When the (1 1 0) surface plane of Ni<sub>2</sub>ZnGa [P4/mmm, tetragonal] (6.1 Å thick film) is calculated with r2SCAN meta-GGA (remark: doubtful: it includes the strain energy of another functional's geometry), the surface energy σ is 1.43 J/m2.
When neutral S<sub>W</sub> in TaWS<sub>4</sub> [P-3m1, trigonal] (36-atom supercell) is calculated with PBE+D3(BJ), the near-Fermi-level density of states (DOS, window half-width ≈ 0.4 eV) is 0.419 states/eV per atom.
When neutral Vac<sub>S</sub> in a sheet of WSSe (36-atom supercell) is calculated with DFT-LDA (remark: doubtful), the ionization energy is 5.34 eV.
When the (0 1 0) surface plane of WTiO<sub>4</sub> [Cmmm, orthorhombic] (3.5 Å thick film) is calculated with DFT-LDA, the near-Fermi-level density of states (DOS, window half-width ≈ 0.2 eV) is 0.785 states/eV per atom.
We ran DFT (PBEsol) on Li<sub>2</sub>TaNbO<sub>6</sub> [R-3, rhombohedral] and found that its V/N is 10.6 A^3/atom.
We ran HSE06 hybrid DFT on the (010) surface of In2Al2N3P [Cm] (3.5 Å film) and found that its calculated E<sub>g</sub>^dir is 3.220 eV.
When HfWN<sub>2</sub> [P-3m1, trigonal] is calculated with SevenNet-0 (machine-learned potential), the V/N is 10.7 A^3/atom.
When a neutral Li interstitial in Li3N [P6/mmm] (32-atom cell) is calculated with DFT (PBEsol), the calculated ε(lowest unoccupied) − ε(highest occupied) is 0.000 eV.
We ran DFT (PBE) on the (11-20) surface plane of Ga<sub>3</sub>AlAs<sub>3</sub>Sb [P3m1, trigonal] (4.1 Å thick film) and found that its ionization energy is 5.43 eV.
When the (1 0 1) surface plane of CuO [P4<sub>2</sub>/mmc, tetragonal] (10.1 Å thick film) is calculated with DFT (PBEsol), the surface energy σ is 0.73 J/m2.
We ran DFT (PBEsol) on the (1 1 0) surface plane of L10 PtNi (3.8 Å thick film) and found that its nearest-neighbor distance averaged over all atoms is 2.513 angstrom, its film thickness (nucleus to nucleus) is 1.830 angstrom and its minimum nearest-neighbour distance is 2.513 angstrom.
When the (11-20) surface plane of BePdF<sub>6</sub> [R-3, rhombohedral] (7.2 Å thick film) is calculated with DFT (PBE), the electron affinity (EA) is 9.25 eV.
We ran WC on As<sub>S</sub> (site 1 of 3) in Cd<sub>4</sub>ZnS<sub>3</sub>Se<sub>2</sub> [Cm, monoclinic] (on 1 of 9 sublattice sites) (remark: doubtful: it includes the strain energy of another functional's geometry) and found that its energy of substitution is 2.30 eV.
When the (110) surface of BSb [F-43m] (7.5 Å film) is calculated with DFT (PBE), the nearest-neighbor distance averaged over all atoms is 2.244 angstrom, the film thickness (nucleus to nucleus) is 6.018 angstrom and the minimum nearest-neighbour distance is 2.220 angstrom.
We ran DFT (PBEsol) on the (1 0 0) surface plane of NiCu [C2/m, monoclinic] (8.1 Å thick film) and found that its surface energy σ is 1.99 J/m2.
When TiVO<sub>4</sub> [P2<sub>1</sub>, monoclinic] is calculated with DFT (PBE) (remark: doubtful: it includes the strain energy of another functional's geometry), the formation energy per atom is -2.66 eV/atom.
We ran HSEsol on the (100) surface of LaZnSbO [P4/nmm] (4.2 Å film) and found that its calculated E<sub>g</sub>^dir is 1.252 eV.
We ran PBEsol+D3(BJ) on neutral Si<sub>Sn</sub> in SnSi<sub>2</sub>O<sub>6</sub> [C2, monoclinic] (36-atom supercell, referenced to the pure elements) (remark: doubtful: it includes the strain energy of another functional's geometry) and found that its formation energy is -4.10 eV.
When the (110) surface of ZrSnSe4 [Imma] (8.2 Å film) is calculated with RPBE, the electron affinity (EA) is 5.28 eV.
We ran r²SCAN+D3(BJ) on a sheet of Ga<sub>2</sub>SeS [P6<sub>3</sub>mc, hexagonal] (3-layer-thick film) (remark: doubtful) and found that its electron affinity (EA) is 3.59 eV.
When the (11-20) surface plane of CaBaS<sub>2</sub> [R-3m, rhombohedral] (8.5 Å thick film) is calculated with DFT (PBEsol), the ionization energy is 4.16 eV.
When Fe<sub>2</sub>Ni [I4/mmm, tetragonal] ((001) biaxial strain, ε<sub>∥</sub> = -2%) is calculated with DFT (PBE), the near-Fermi-level density of states (DOS, window half-width ≈ 0.4 eV) is 0.880 states/eV per atom, the spin polarization near the Fermi level is -13.29 % and the largest atomic spin magnetic moment is 2.470 μ_B.
We ran HSE06+D3(BJ) on the (1 1 0) surface plane of zincblende CdO (7.2 Å thick film) and found that its ionization energy is 6.54 eV.
When Ni3RuPt2 [C2/m] is calculated with DFT (PBE), the near-Fermi-level density of states (DOS, window half-width ≈ 0.4 eV) is 1.490 states/eV per atom, the spin polarization near the Fermi level is -17.72 % and the largest atomic spin magnetic moment is 0.557 μ_B.
When a sheet of δ-GaSe (1 layer thick) is calculated with SevenNet-l3i5+D3(BJ) (machine-learned potential), the cleaving energy is 0.31 J/m2.
When the (0 0 1) surface plane of PbCl2-type BaCl<sub>2</sub> (4.7 Å thick film) is calculated with r2SCAN meta-GGA, the electron affinity (EA) is 1.76 eV.
When neutral Vac<sub>Zr</sub> (site 2 of 2) in HfZr<sub>3</sub>O<sub>8</sub> [Amm2, orthorhombic] (24-atom supercell, referenced to the pure elements) is calculated with PET-OMat-S (machine-learned potential), the formation energy is 16.13 eV.
We ran PBE+D3 on a (10-10) film of GaN (≈14-Å-thick layer) and found that its ionization energy is 5.61 eV.
When a sheet of Pt6TeSe10S is calculated with r2SCAN meta-GGA (remark: doubtful), the ionization energy is 5.80 eV.
We ran r2SCAN meta-GGA on Ti<sub>Zr</sub> in ZrReSi [P31m, trigonal] (on 1 of 9 sublattice sites) and found that its near-Fermi-level density of states (DOS, window half-width ≈ 0.4 eV) is 0.248 states/eV per atom.
We ran LAK on Au<sub>Al</sub> in L12 TaAl<sub>3</sub> (on 1 of 24 sublattice sites) (remark: doubtful: it includes the strain energy of another functional's geometry) and found that its energy of substitution is -0.46 eV.
When a (100) film of SiO<sub>2</sub> (ca. 8 Å thick, outermost oxygen exchanged for sulfur) is calculated with DFT (PBE), the ionization energy is 4.36 eV.